First-principles data

Task: estimate the r2SCAN result for ordered Sc$_{0.25}$Al$_{0.75}$N in P3m1, trigonal (biaxially strained by -1% in the (0001) plane).
Answer: frequency of the lowest Γ-point optical mode (negative values denote imaginary frequencies) 113.0 cm⁻¹, orientation-averaged phonon thermal conductivity at 300 K 102.0 W m⁻¹ K⁻¹, κ$_{ph}$(300 K) perpendicular to the c axis 131.2 W m⁻¹ K⁻¹, c-axis lattice thermal conductivity at 300 K 43.56 W m⁻¹ K⁻¹ and lattice thermal conductivity (κ$_{xx}$ + κ$_{yy}$ + κ$_{zz}$)/3 at 300 K with one isotope per element 102.1 W m⁻¹ K⁻¹

Q: What does r2SCAN give for ordered W$_{0.375}$Mo$_{0.625}$ in P4/mmm, tetragonal (remark: without LO-TO splitting)?
A: The highest-frequency Γ mode without LO–TO splitting is 260 cm⁻¹.

Q: What does SCAN give for ordered Sn$_{0.2}$Si$_{0.7}$Ge$_{0.1}$ in Cm, monoclinic (remark: doubtful: it includes the strain energy of another functional's geometry)?
A: The energy relative to the composition-weighted average of SnSi$_{4}$ and SnGe$_{4}$ in their C2/m forms is 10.96 meV atom⁻¹.

Task: estimate the HISS result for Pd$_{2}$Al in C2/m, monoclinic.
Answer: density of states N(E) averaged over approximately E$_{F}$ ± 0.2 eV 0.243 states/eV per atom

Task: estimate the PBEsol result for La2Co4Sb3As in Amm2.
Answer: net spin moment 0.33 μB/atom

Q: What does r2SCAN give for Ba3CaFeRuO9 in P3m1 (remark: doubtful: two programs disagree under PBEsol)?
A: The energy relative to the composition-weighted average of Ba$_{3}$CaRu$_{2}$O$_{9}$ and Ba$_{3}$CaFe$_{2}$O$_{9}$ in their P$\bar{3}$m1 forms is -34.65 meV atom⁻¹.

Task: estimate the PBEsol result for BaAg$_{2}$S$_{2}$ in I4/mmm, tetragonal.
Answer: frequency of the lowest Γ-point optical mode (negative values denote imaginary frequencies) 46.86 cm⁻¹

Task: estimate the AM05 result for ordered Hg$_{0.5}$Zn$_{0.5}$Se in R3m, rhombohedral.
Answer: ΔE$_{f}$ -0.42 eV per atom

Task: estimate the r2SCAN result for LaPtAs in I41md.
Answer: volume per atom 22.7 A^3/atom

Q: What does BEEF-vdW give for Si$_{2}$CGe in Pmn2$_{1}$, orthorhombic?
A: The density of states N(E) averaged over approximately E$_{F}$ ± 0.2 eV is 0.175 states/eV per atom.

Q: What does SevenNet-0 (machine-learned potential) give for NbPSe in Immm?
A: The ΔE$_{f}$ is -0.77 eV per atom.

Q: What does r2SCAN give for Cu2MgSiSe2Te2 in C2?
A: The m$_{h}$* (harmonic average over directions) is 0.372 mₑ.